Computed values

When a ZnSiBi2(11-20) slab (space group R3m) (d_slab = 9.0 Å) is calculated with PBE+D4, the calculated band gap is 0.0 eV.

We ran GFN1-xTB (tight binding) on a neutral Se-site vacancy (4-fold site) in GaNb4Se8 (space group F-43m) (simulation box of 26 atoms) and found that its density of states within about 0.4 eV of the Fermi level is 0.970 states/eV per atom.

We ran DFT (PBEsol) on Sb-site S (next to 1 Cd and 3 Sn) in CdSnSb2 (space group R3m) (1 of 14 replaced) and found that its substitution energy is 0.0 eV.

When a SrAgCoAs2(100) slab (space group P4/nmm) (d_slab = 6.5 Å) is calculated with DFT (PBE), the mean distance to the nearest neighbour is 2.583 Å, the distance between the film's outermost nuclei is 4.566 Å and the shortest distance between two atoms is 2.299 Å.